Calculated properties

Compound	System	Theory	Remark	Result
melt-quenched amorphous Al2HfO5	Mo_Al, avg. over sites	HSE06	this method failed its lab check; a learned potential made the glass	transition level above valence band (0/-1) 4.31 eV; transition level below conduction band (0/-1) 1.42 eV
melt-quenched amorphous Ge-Te-Sb (33 at.% Te and 31 at.% Sb, balance Ge)	-	r2SCAN+rVV10	a learned potential made the glass	harmonic heat capacity (500 K) 0.233 J/(g K); harmonic heat capacity (600 K) 0.233 J/(g K)